Computed values

RPBE + transition-state theory with r2SCAN vibrations gives cubic LaAl2 (space group Fd-3m) (at stoichiometry) (remark: the same calculation in r2SCAN missed its lab check on diffusion in compounds; a lower path may exist) a Arrhenius activation energy at 300 °C of the net-transport (not tracer) diffusivity of La of 1.81 eV, a log10 of the net-transport (not tracer) diffusivity of La in cm²/s at 100 °C of -27.4, a log10 of the net-transport (not tracer) diffusivity of La in cm²/s at 300 °C of -18.8 and a log10 of the net-transport (not tracer) diffusivity of La in cm²/s at 400 °C of -16.5.